DFT results

| Compound | Space group | System | Theory | Remark | Result |
|---|---|---|---|---|---|
| In-Ga-Zn oxide (amorphous, 3:1:2 metal atomic ratio) | - | In atom (bonded to 6 O; 3.75 Å from the defect) at an O vacancy holding two H (charge 0; as two H on metals; the missing O was bonded to 2 In, 1 Ga and 1 Zn; nearest metals In at 2.0 Å, In at 2.2 Å, Ga at 2.3 Å, Zn at 2.8 Å and Ga at 3.3 Å) | HSE06 on r2SCAN geometries | such values missed their lab check, which had only other elements; a learned potential made the glass; includes a lasting rearrangement of the glass | ¹¹⁵In C_Q 374 MHz |
| Al7BN8 | Cm, #8 | Pd dopant on an Al site (PdAl), ordered compound, not a random alloy, Wyckoff site 4b, 4 × N at d_avg = 1.90 Å | r2SCAN with HSE06 band edges | less sure for a partly filled d or f shell; a charge may not be stable; the host's gap may be too narrow | (3+/2+) charge transition level above the VBM 0.99 eV; (3+/2+) charge transition level below the CBM 4.10 eV; (2+/+) charge transition level above the VBM 1.21 eV; (2+/+) charge transition level below the CBM 3.88 eV; (+/0) charge transition level above the VBM 1.43 eV; (+/0) charge transition level below the CBM 3.66 eV |
| alpha-SnO | P4/nmm | Na on Sn's site next to interstitial H, charge 0, atom: Sn with 3 O at 2.11 to 2.20 Å, 3.7 Å from the defect | PBEsol ΔSCF on r2SCAN geometries | such values missed their lab check, which had only other elements | ΔBE(Sn 3d) vs. defect-free bulk -0.01 eV |
| a-SiO2 with 2.1 OSiMe3/nm² and 2.1 OH/nm² | - | etch step (*O)3Si(OSi(CH3)3) + H2O(g) → (*O)3Si(OH) + Si(CH3)3(OH)(g) (H2O replacing OSi(CH3)3), Si site with initial Si-O bond lengths of 1.59, 1.61, 1.65 and 1.65 Å, cleavage of the 1.59 Å bond, 1.45 nm² surface cell | r2SCAN+rVV10 | one patch of a glass that a learned potential made; one site of one small amorphous model | zero-point contribution to the activation barrier measured from the adsorbed reactant -0.08 eV; zero-point vibrational energy (ZPVE) contribution to the transition state energy relative to isolated reactants 0.00 eV; ZPE correction to the reactant adsorption energy 0.07 eV; change in zero-point energy from isolated reactants to isolated products 0.07 eV |